Relaxed structures from a DFT study of N on O's site in ZrO2 (P21/c)

They can include metastable forms and reference structures, such as a clean host or a free molecule. Learned potentials proposed many of the starting structures, and made any amorphous part.

A periodic cell (NO95Zr48, net moment 1 μB), relaxed in HSE06:
144
Lattice="-4.2917 -10.4497 -5.2508 4.2917 -10.4497 5.2508 -11.1685 5.2249 5.2802" pbc="T T T"
Zr -3.384 -10.228 -3.722
O -4.949 -9.107 -2.746
O -4.494 -11.796 -2.5
O -4.499 -6.568 -2.498
O -2.615 -14.766 -1.84
O -7.769 -9.585 -1.825
O -2.62 -9.547 -1.833
O -2.621 -4.328 -1.834
Zr -6.061 -10.674 -1.521
Zr -6.066 -5.454 -1.514
Zr -3.818 -13.283 -1.096
Zr -8.98 -8.066 -1.099
Zr -3.818 -8.059 -1.093
O -2.108 -17.388 -0.786
O -7.254 -12.176 -0.788
O -2.109 -12.161 -0.778
O -7.227 -6.977 -0.806
O -12.369 -6.916 -0.759
O -2.106 -6.939 -0.787
O -0.231 -19.628 -0.125
O -5.378 -14.408 -0.12
O -0.229 -14.407 -0.118
O -10.538 -9.229 -0.104
O -5.377 -9.186 -0.114
O -0.23 -9.18 -0.118
O -10.54 -3.982 -0.115
O -5.384 -3.956 -0.114
O -0.226 -3.95 -0.135
O -4.928 -11.722 0.133
O -4.925 -6.493 0.136
N -9.986 -6.566 0.23
O -3.052 -13.962 0.797
O -8.215 -8.728 0.808
O -3.05 -8.735 0.798
O -13.355 -3.518 0.806
O -8.209 -3.487 0.806
O -3.05 -3.511 0.795
Zr -1.344 -18.066 1.107
Zr -6.497 -12.837 1.105
Zr -1.342 -12.838 1.111
Zr -6.501 -7.614 1.107
Zr -1.343 -7.615 1.107
Zr -11.657 -2.384 1.125
Zr -6.489 -2.386 1.113
Zr -1.336 -2.393 1.098
Zr -11.65 -7.62 1.162
Zr -4.245 -15.451 1.533
Zr 0.901 -15.451 1.529
Zr -9.405 -10.232 1.538
Zr -4.25 -10.227 1.534
Zr 0.906 -10.227 1.53
Zr -4.249 -5.003 1.535
Zr 0.906 -5 1.522
Zr -4.24 0.218 1.537
Zr -9.398 -4.961 1.562
O -2.538 -16.568 1.838
O -7.69 -11.346 1.844
O -2.538 -11.346 1.844
O -2.536 -6.121 1.841
O -7.691 -0.896 1.847
O -2.528 -0.901 1.83
O -12.852 -6.13 1.88
O -7.685 -6.113 1.852
O -5.814 -14.323 2.505
O -0.659 -14.331 2.509
O -10.963 -9.115 2.536
O -5.816 -9.106 2.512
O -0.659 -9.107 2.509
O -10.973 -3.866 2.534
O -5.813 -3.88 2.515
O -0.658 -3.884 2.501
O -5.808 1.345 2.51
O -5.387 -17.008 2.775
O -10.518 -11.791 2.775
O -5.36 -11.791 2.764
O -0.208 -11.792 2.76
O -10.515 -6.571 2.808
O -5.358 -6.569 2.762
O -0.207 -6.568 2.758
O -10.513 -1.333 2.776
O -5.36 -1.344 2.762
O -8.643 -14.755 3.408
O -3.485 -14.781 3.428
O -8.634 -9.555 3.435
O -3.484 -9.553 3.426
O 1.669 -9.556 3.425
O -3.483 -4.333 3.426
O -8.624 0.911 3.425
O -8.63 -4.316 3.463
Zr -6.965 -15.855 3.692
Zr -6.927 -10.672 3.741
Zr -1.772 -10.67 3.735
Zr -6.928 -5.452 3.741
Zr -1.773 -5.449 3.734
Zr -6.922 -0.228 3.747
Zr -12.082 -10.669 3.757
Zr -12.081 -5.448 3.766
Zr -12.079 -0.22 3.756
Zr -9.846 -13.273 4.177
Zr -4.675 -13.284 4.162
Zr 0.474 -13.286 4.157
Zr -9.829 -8.065 4.182
Zr -4.679 -8.061 4.16
Zr 0.474 -8.06 4.157
Zr -9.838 -2.827 4.185
Zr -4.678 -2.837 4.163
Zr -9.817 2.391 4.173
O -8.126 -12.166 4.48
O -2.967 -12.165 4.467
O 2.19 -12.169 4.458
O -8.12 -6.945 4.484
O -2.965 -6.946 4.467
O -8.13 -1.705 4.49
O -6.242 -9.186 5.144
O -1.091 -9.179 5.136
O -6.248 -3.961 5.145
O -10.944 -11.721 5.404
O -5.797 -11.729 5.394
O -0.636 -11.72 5.385
O -10.947 -6.495 5.419
O -5.793 -6.498 5.389
O -0.639 -6.496 5.392
O -10.948 -1.266 5.407
O -5.786 -1.294 5.397
O -10.936 3.958 5.401
O -3.914 -3.512 6.049
O -9.071 1.706 6.045
O -9.063 -8.738 6.073
O -3.915 -8.732 6.054
O 1.239 -8.731 6.053
O -9.074 -3.502 6.078
Zr -7.355 -7.617 6.376
Zr -2.206 -7.618 6.362
Zr -7.362 -2.387 6.377
Zr -5.108 -10.229 6.794
Zr -5.132 -4.995 6.773
O -8.556 -11.35 7.114
O -8.546 -6.12 7.112
O -3.411 -6.108 7.079
O -8.555 -0.895 7.117
O -6.669 -9.102 7.777
O -6.684 -3.878 7.776
O -6.211 -6.561 8.024
Zr -7.786 -5.449 9.006
